## HfMoZr4N6 (space group Pm, no. 6)
HISS results
calculated band-gap energy: 0.00 eV

## chalcopyrite CuBSe2 (space group I-42d), (110) surface, 3.7 Å film
hybrid DFT (HSE06) results
calculated band-gap energy: 2.94 eV

## Tl2PtCl4Br2 (101) (space group I4/mmm, no. 139), 17.1 Å film
DFT (PBEsol) results
calculated band-gap energy: 1.26 eV

## EuHBr (space group P4/nmm), (100) surface, 6.1 Å film
hybrid DFT (HSE06) results
calculated band-gap energy: 1.97 eV

## SbSeCl (space group P6_3mc, no. 186), sheet, 2 layers
GW (G0W0 from HSE06) results
calculated band-gap energy: 1.74 eV

## chalcopyrite copper indium sulfide
PBE0-1/3 results
calculated band-gap energy: 2.70 eV
lab value: band gap 1.5 eV (chalcopyrite)

## V3C2 (0001) (space group R-3c, no. 167), 4.6 Å film
hybrid DFT (HSE06) results
calculated band-gap energy: 0.00 eV

## Mg3MnO4 (100) (space group I4/mmm, no. 139), 8.5 Å film
HSE12 results
remark: not the ground state
calculated band-gap energy: 2.39 eV

## Pb2MgGeSe4 (space group Pmm2, no. 25)
hybrid DFT (HSE06) results
calculated band-gap energy: 0.69 eV

## HfZrNiGeSi (space group Cm)
BEEF-vdW results
calculated band-gap energy: 0.00 eV

## ScIrSn (10-10) (space group P-62m, no. 189), 19.5 Å film
vdW-DF-cx results
calculated band-gap energy: 0.00 eV

## SnGeSiO6 (11-20) (space group P312, no. 149), 4.8 Å film
hybrid DFT (HSE06) results
calculated band-gap energy: 3.40 eV

## Sr3IrN3 (0001) (space group P6_3/m, no. 176), 7.9 Å film
SG4 results
calculated band-gap energy: 0.00 eV

## CaRuIrSi2 (100) (space group I-4m2, no. 119), 6.2 Å film
DFT (r2SCAN) results
calculated band-gap energy: 0.00 eV

## Mg3Hg2STe4 (space group Cm)
hybrid DFT (HSE06) results
calculated band-gap energy: 1.15 eV

## LaCuZnGa2 (space group I-4m2, no. 119)
DFT (PBEsol) results
calculated band-gap energy: 0.00 eV